Formula, Space group, Case, Functional, Remark, Result
a free-standing (111) film of 5 cation layers cut from polar orthorhombic (Pca21) Hf0.5Zr0.5O2, -, "polar axis c, Hf and Zr in alternate planes, with 2 × (O replaced by NH) on each face per 45 Å² cell", r2SCAN on r2SCAN+rVV10 geometries, not checked against measurements; sensitive to the arrangement of H, vacuum level difference between the polar faces (positive minus negative) -1.49 eV
hydroxylated alpha-Al2O3 (0001) carrying 15.3 × 10¹⁴ bridging OH/cm², -, "band of the O-H stretch of OH bonded to two Al (the lower in wavenumber of 2 such; one mode per cell) at the reacting site before the step O-H* + SiMe2(NMe2)2 → O-SiMe2(NMe2)* + HNMe2, lateral cell size 1.4 nm²", r2SCAN+rVV10, not checked against measurements, "integrated IR absorption intensity per cell, polarised along the surface normal 7.1 km/mol"
InGaZnO4 (space group R3m) doped with 1.4×10²¹ cm⁻³ Ta on 11.1% of the Ga sites, -, "crystal with separate Ga and Zn layers, neutral dopants in a periodic supercell, undoped r2SCAN lattice parameters, without SOC", HSE06 on r2SCAN geometries, not checked against measurements, electron–dopant scattering potential (rms matrix element × cell volume) for states 0.73 Å⁻¹ apart and 1.51 eV from the band edge 57 eV Å³
gaseous GaF3(NH3), -, -, PBE0-D3(BJ), -, "R(Ga-F), central atom-ligand 1.748 Å; R(Ga-N), central atom-ligand 2.042 Å; q_IAO of the central Ga 1.48 e; Bader charge of the central Ga atom 2.06 e"
a-In–Ga–Zn–O with cation ratio In:Ga:Zn = 2:3:1, -, "O atom (neighbours Ga at 1.87 Å (which has 4 O), In at 2.10 Å (4 O), In at 2.25 Å (6 O); 3.1 Å from the defect) at an O vacancy holding one H (charge 0; as H on metal; the missing O was bonded to 2 In, 1 Ga and 1 Zn; nearest metals In at 1.9 Å, In at 2.0 Å, In at 2.6 Å, In at 2.8 Å and Ga at 3.4 Å)", DFT-r2SCAN, not checked against measurements; a learned potential made the glass; this form is never the stable one in HSE06, isotropic component of the ¹⁷O hyperfine tensor -74.0 MHz; smallest-magnitude principal value of the ¹⁷O hyperfine tensor -58.0 MHz; ¹⁷O hyperfine tensor eigenvalue of second-largest magnitude -58.0 MHz; principal value of A(¹⁷O) with the largest magnitude -107 MHz
the gas-phase dissociative electron attachment e⁻ + GeHEt → GeH⁻ + C2H5, -, -, CCSD(T)//ωB97X-D3(BJ), not checked against measurements, 0 K thermochemical limit for the reaction 1.39 eV
organosilicate glass (SiCOH) with CH3/Si = 2/3 (Si27C18O45H54 model), -, one Kr atom, r2SCAN on r2SCAN+rVV10 geometries, not checked against measurements; the glass is a bond-switching model, "energy of solution at the energetically preferred site (w.r.t. the free gas, negative means bound, median of 5 model cells) -0.03 eV"
O-site N in amorphous In-Ga mixed oxide ([In]:[Ga] = 1:5), -, "O site, originally CN = 3 with r(O–Ga) = 1.83, 1.85 Å and r(O–In) = 2.13 Å", DFT-r2SCAN, "a learned potential made the glass; not checked against measurements, and a related check on crystals missed; a single hole may be bound too weakly; one site in one model", effective correlation energy U 0.82 eV
tantalum arsenide, I41md, "isolated 1.72 nm thick (100) slab, 10-layer slab", DFT-r2SCAN, -, DOS at E_F 0.219 states/(eV atom)
amorphous HfO2 surface bearing 6.7 OH groups per nm², -, "reaction PH3 → PH2* + H*, 1.19 nm² surface unit cell, gas-phase pressure of 10 Pa", transition-state theory on HSE06-D3(BJ)//r2SCAN+rVV10, r2SCAN+rVV10 missed its lab check on sticking probabilities; a lower path may exist; one patch of a glass that a learned potential made; other bonds change too; with estimated vibrations, base-10 logarithm of the unimolecular rate constant from the adsorbed state in s⁻¹ at 250 °C -7.0
polar orthorhombic (Pca21) HfO2 with Al on 6.25% of the cation sites and compensating vacancies on 1.56% of the O sites, -, "(111) film at -2% biaxial strain, one quasi-random Hf30Al2O63 cell, uniform polarization reversal with oxygen crossing the cation planes, through Pbcm", DFT-r2SCAN, the same calculation in r2SCAN+rVV10 missed its lab check; the polar phase is strongly distorted; real films switch at far lower fields, "intrinsic coercive field from the maximum slope of the switching path, forward 20.0 MV/cm; E_c,int from the path's maximum slope, backward direction 15.4 MV/cm"
gallium nitride, -, "Fe_Ga–Va_N pair, net charge +1, electron spin 5/2, roughly Cs local symmetry", DFT-HSE06, -, total spin population on the Fe atoms 4.08 electrons; total spin population on the Ga atoms 0.23 electrons; total spin population on the N atoms 0.69 electrons